Calculated properties

crystal  space group  theory  remark  result
CoAl (cobalt aluminide)  P213, cubic  DFT (LDA)  -  DOS within ~0.2 eV of EF 0.782 states/eV per atom
At2Cl2Cs2Pb  I4/mmm, tetragonal  DFT (r2SCAN)  without LO-TO splitting  highest phonon wavenumber at q = 0 (without LO–TO splitting) 114 1/cm
BaS3Sn2  I4/mmm, tetragonal  GLLB-SC  -  electron effective mass m* 0.19 m_e
GeSSeSr  P4/mmm, tetragonal  vdW-DF  -  V/N 27.9 Å^3/atom